DFT results

compound, system, functional, remark, result
reaction Ru(PhEt)(chd)* + O* → Ru(PhEt)* + cyclo[CH(O)CH2CH2CHCHCH]* on Ru(0001), "PhEt: ethylbenzene, chd: 1,3-cyclohexadiene", r2SCAN+rVV10//rev-vdW-DF2, this method puts whole depositions too far uphill, "surface reaction energy ΔE, each adsorbate in its own cell -1.44 eV"
Pt(111) with 0.9 F per nm² on its terrace, "etch step *PtF3 + *F → PtF4(g) (the Pt is an adatom, and takes F from the terrace), 1.07 nm² cell", rev-vdW-DF2//r2SCAN+rVV10, not checked against measurements; its electronic state is in doubt; the open-shell product is less sure, ΔEr for forming the separated products 2.56 eV; desorption energy (E_des) of the gas-phase product 2.62 eV
"cleavage of hydrogen from surface-bound CH₃NH, with CH₂NH and H both staying adsorbed, on NiSi₂(111) terminated by silicon", -, RPBE//rev-vdW-DF2, not checked against measurements, "surface reaction energy ΔE, each adsorbate in its own cell 0.75 eV"
bare Mo(110), "reaction Hf(NMe2)4 → C8H23HfN4* + H* (by C-H scission; Hf(NMe2)4 = tetrakis(dimethylamido)hafnium) at a full inhibitor layer of butanal (bound by butanal → C4H7O* + ½ H2; 5.9 per nm²), less one molecule per cell,, 1.54 nm² cell", rev-vdW-DF2//r2SCAN+rVV10, "not checked against measurements; a product has no bond to the surface, and might desorb", reaction energy from the separated reactants to the adsorbed products 0.50 eV